Computed values

At the r2SCAN level, N2 O3 Zr8 (#12) shows an unscreened plasma frequency ω$_p$ from the r²SCAN functional of 1.74 eV, a line resistivity at 8 nm linewidth and 300 K (square cross-section, r2SCAN) of 117.0 micro-ohm cm, a phonon-limited electrical resistivity at 77 K from the Ziman formula of 13.20 micro-ohm cm, a τ$_{Drude}$ (300 K, r2SCAN) of 14.0 fs, a phonon-limited temperature coefficient of resistivity α (r2SCAN, 300 K) of 0.395 % per K and a ratio of the largest to the smallest principal resistivity calculated with r2SCAN of 1.85. At the the bands' velocities (r2SCAN, with PBEsol's spin-orbit correction) level, Ta1 W1 (#65) shows an unscreened plasma frequency ω$_p$ from the r²SCAN functional of 7.48 eV.